DFT results

LaCoN3 in P-1, (100) surface, 12.1 Å film by GGA-PBEsol → conduction band minimum below the vacuum level 2.53 eV
CsO3 in P21/c, (100) surface, 11.6 Å film by GGA-PBEsol → conduction band minimum below the vacuum level 3.47 eV
trigonal Sr3P2 (strontium phosphide) in P-3m1, (10-10) face, thickness t = 17.6 Å by WC → conduction band minimum below the vacuum level 3.47 eV
tetragonal scandium indium aluminum nitride Sc2InAlN4(110) surface in P4mm, thickness t = 8.9 Å by HISS → conduction band minimum below the vacuum level 2.08 eV
CuAlSTe in Cc, (010) surface, 15.9 Å film by HSE03 → conduction band minimum below the vacuum level 3.81 eV
monoclinic strontium lanthanum tin oxide SrLa2SnO6(001) surface in P21/c, thickness t = 12.0 Å by N12-SX → conduction band minimum below the vacuum level 2.28 eV
orthorhombic calcium platinum phosphide CaPtP(110) surface in Pmc21, thickness t = 11.5 Å by r2SCAN+D3(BJ) → conduction band minimum below the vacuum level 3.47 eV
Na2UO4 in Pbam, (100) surface, 14.2 Å film by r²SCAN → conduction band minimum below the vacuum level 4.11 eV
tetragonal cesium thallium niobium telluride CsTl2NbTe4(100) surface in I-42m, thickness t = 8.2 Å by HSE → conduction band minimum below the vacuum level 3.57 eV
PbCd2STe2 in P3m1, (11-20) surface, 9.3 Å film by r²SCAN → conduction band minimum below the vacuum level 3.36 eV
InSbSe, nanosheet by r²SCAN (remark: doubtful) → conduction band minimum below the vacuum level 3.75 eV
monoclinic AsBaF(010) surface in C2/m, thickness t = 8.9 Å by r²SCAN → conduction band minimum below the vacuum level 2.07 eV
monoclinic Br4Cl2ReTl2(001) surface in C2/m, thickness t = 11.8 Å by HSE (remark: not the ground state) → conduction band minimum below the vacuum level 4.29 eV
Fr2PdBr6 in Fm-3m, (111) surface, 6.2 Å film by BEEF-vdW → conduction band minimum below the vacuum level 5.09 eV
Hf2ZrSn2S10 in Cm, sheet, 1 layer by GAM → conduction band minimum below the vacuum level 5.57 eV
tetragonal GeSc2Te4(100) surface in I-4m2, thickness t = 8.7 Å by HSE → conduction band minimum below the vacuum level 3.97 eV
rhombohedral AsGa2In2N3(11-20) surface in R3m, thickness t = 7.1 Å by rev-vdW-DF2 → conduction band minimum below the vacuum level 4.77 eV
tetragonal Ba2CrFO3(100) surface in P4/nmm, thickness t = 3.9 Å by r²SCAN → conduction band minimum below the vacuum level 1.04 eV
orthorhombic Hg4Se4TeZn(100) surface in Imm2, thickness t = 8.6 Å by r²SCAN → conduction band minimum below the vacuum level 4.62 eV
At2Br, I_Br center in a sheet, sublattice concentration 1/12 by GGA-PBEsol (remark: doubtful) → conduction band minimum below the vacuum level 4.70 eV
orthorhombic SeTe(001) surface in P212121, thickness t = 5.6 Å by r²SCAN → conduction band minimum below the vacuum level 3.55 eV
BaSn2O3 in C2/c, (110) surface, 15.0 Å film by HISS+SOC → conduction band minimum below the vacuum level 3.04 eV
calcium lead telluride CaPb2Te3, (010)-oriented film, approx. thickness 10 Å, Ba instead of the outermost Ca by HSE → conduction band minimum below the vacuum level 2.85 eV
orthorhombic CaTiO3 in Pnma, (001) surface, 5.3 Å film by HSEsol → conduction band minimum below the vacuum level 2.55 eV